Computed values

Task: estimate the GAM result for Cd5HgSe4Te2 in P3m1 (+4.5% uniaxial strain along [11-20]) (remark: doubtful: the gap is so narrow that the bands may be crossed or inverted).
Answer: calculated direct gap E$_{g}$,dir 0.081 eV

Task: estimate the r2SCAN+rVV10+SOC result for MgHg2ZnTe4 in P-4m2.
Answer: mean atomic volume 32.5 Å³ per atom

Q: What does PET-OMAD-S (machine-learned potential) give for Zr$_{3}$Ti$_{3}$Al$_{2}$Si in P-62m, hexagonal (remark: without LO-TO splitting)?
A: The maximum zone-center phonon frequency (no LO-TO splitting) is 401 cm^-1.

Q: What does r2SCAN+rVV10 give for PtCu in Pmma, orthorhombic?
A: The enthalpy of formation is -0.12 eV/atom.

Q: What does vdW-DF3-opt1 give for ordered Al$_{0.5}$Ga$_{0.5}$ in P-6m2, hexagonal (remark: doubtful)?
A: The average v$_{F}$ is 14.52 10⁵ m/s.

Task: estimate the r2SCAN result for TiVSi$_{2}$ in Pmn2$_{1}$, orthorhombic.
Answer: enthalpy of formation -0.61 eV/atom

Task: estimate the PBEsol result for Cs$_{2}$TlVSe$_{4}$ in I-42m, tetragonal (remark: without LO-TO splitting).
Answer: maximum zone-center phonon frequency (no LO-TO splitting) 381 cm^-1

Task: estimate the r2SCAN result for ordered Si$_{0.5}$Ge$_{0.25}$Sn$_{0.25}$ in R-3m, rhombohedral.
Answer: mean atomic volume 24.3 Å³ per atom

Task: estimate the LDA result for LaTi2InC in P4/mmm (remark: doubtful: it includes the strain energy of another functional's geometry).
Answer: enthalpy of formation -0.15 eV/atom

Q: What does r2SCAN give for In3GaP4 in P-43m?
A: The theoretical density is 4.597 g/cc, the average distance from each atom to its closest neighbor is 2.453 angstrom, the length of lattice vector a is 5.793 angstrom, the In–neighbour distance averaged over the 4 closest atoms is 2.548 angstrom and the Ga–neighbour distance averaged over the 4 closest atoms is 2.396 angstrom.

Q: What does PET-OMAD-S (machine-learned potential) give for ZrV$_{3}$C$_{4}$ in Pm-3m, cubic (remark: without LO-TO splitting)?
A: The maximum zone-center phonon frequency (no LO-TO splitting) is 796 cm^-1.

Q: What does HSE06 give for Mg$_{2}$Sn$_{2}$Se$_{3}$Te in Cm, monoclinic (-3% biaxial strain parallel to (100), zero out-of-plane strain)?
A: The calculated electronic band gap is 0.48 eV.